Computed values

[r²SCAN] AlTiO3I (R-3): density = 3.28 g/cc, cohesive energy per atom = 5.71 eV/atom
[HSE] cubic BaNbO3: net spin moment = 0.00 μB per atom
[HSE] Li2ZnGe (#216): net spin moment = 0.00 μB per atom
[r²SCAN] CaMg4Rh6Sb6 (#229): E_f = -0.49 eV/atom